Simulation summary

tetragonal PrBiO2Cl2 (space group P4mm, No. 99) by r2SCAN meta-GGA => volume 19 Å³ per atom
trigonal barium strontium tantalum oxide (Ba3SrTa2O9) (space group P-3m1, No. 164) by r2SCAN meta-GGA => mh* (ab plane) 2.6 m_e, effective hole mass along the crystallographic c axis 3.9 m_e
monoclinic Y(SH)2Cl (space group P21/m, No. 11) by r2SCAN+rVV10 => electron effective mass m* (in-plane) 0.65 m_e, density-of-states mass of conduction electrons 0.89 m_e, effective density of states in the conduction band at 300 K 2.1e+19 cm^-3, energy difference between the first and second conduction bands 0.71 eV, valence-band hole effective mass 1.1 m_e, in-plane mh* 0.79 m_e
Ca3Mg7Pt4 (space group C2/m) by r2SCAN meta-GGA => imaginary part of the interband dielectric function at 3 eV 6.2, imaginary part of the interband dielectric function at 5 eV 3.4
orthorhombic C12H14CuN4O4 (space group Fdd2, No. 43) by r2SCAN+rVV10 => volume 9 Å³ per atom
CaPt3In2 (space group P6/mmm) by r2SCAN meta-GGA => number of electrons in occupied 5d states per Pt atom 9.1, mean energy of the filled platinum 5d states measured from the Fermi level -3.15 eV, number of electrons in occupied 5s states per In atom 1.2, mean energy of the filled indium 5s states measured from the Fermi level -6.43 eV, number of electrons in occupied 5p states per In atom 2.4, mean energy of the filled indium 5p states measured from the Fermi level -3.65 eV
monoclinic C17H15BrOS (space group P21, No. 4) by r2SCAN+rVV10 => average Bader charge of C 0.02 e, average Bader charge of H 0.05 e, average Bader charge of O -1.15 e, average Bader charge of S 0.10 e, average Bader charge of Br -0.09 e
orthorhombic intermetallic BaZn (space group Cmcm, No. 63) by r2SCAN meta-GGA => volume 35 Å³ per atom
orthorhombic intermetallic Y3Ni4Sn4 (space group Immm, No. 71) by r2SCAN meta-GGA => number of electrons in occupied 5p states per Sn atom 3.1, mean energy of the filled tin 5p states measured from the Fermi level -2.88 eV
monoclinic Y2MoO6 by r2SCAN meta-GGA => 46 component of the elastic stiffness tensor in Voigt notation 9.5 GPa
monoclinic Ba3NSe (space group C2/c, No. 15) by r2SCAN+rVV10 => volume 36 Å³ per atom
monoclinic barium copper aluminum fluoride (Ba2CuAlF9) (space group P21, No. 4) by r2SCAN meta-GGA => first-neighbor distance r(Al–F) 1.75 angstrom, first-neighbor distance r(Cu–F) 1.87 angstrom, first-neighbor distance r(Ba–F) 2.63 angstrom
orthorhombic intermetallic Ru5GaAl6 (space group Immm, No. 71) by r2SCAN meta-GGA => number of electrons in occupied 4d states per Ru atom 7.7, mean energy of the filled ruthenium 4d states measured from the Fermi level -2.52 eV, number of electrons in occupied 4s states per Ga atom 1.0, mean energy of the filled gallium 4s states measured from the Fermi level -7.48 eV, number of electrons in occupied 4p states per Ga atom 2.2, mean energy of the filled gallium 4p states measured from the Fermi level -4.72 eV
rhombohedral potassium indium actinium iodide (KIn2AcI6) (space group R3, No. 146) by r2SCAN+rVV10 => zz component of the K electric-field-gradient tensor in its principal axis system 0.79 ×10²¹ V/m², electric field gradient asymmetry η at the potassium nucleus 0.00, modulus of the potassium nuclear quadrupole coupling e²Qq/h 1.15 MHz, highest-frequency K NQR line 0.573 MHz, zz component of the Ac electric-field-gradient tensor in its principal axis system 1.55 ×10²¹ V/m², electric field gradient asymmetry η at the actinium nucleus 0.00
monoclinic Ca2ScSbO6 (space group P21/m, No. 11) by r2SCAN meta-GGA => energy above the hull (EAH) 31 meV/atom, cohesive energy per atom 5.71 eV per atom, crystal density 4.66 g/cc, formation energy with SOC -2.931 eV per atom
monoclinic Sr4NiCoFe2O12 (space group Cm, No. 8) by r2SCAN+U => first-neighbor distance r(Co–O) 1.79 angstrom, first-neighbor distance r(Fe–O) 1.85 angstrom, first-neighbor distance r(Ni–O) 1.92 angstrom, first-neighbor distance r(Sr–O) 2.65 angstrom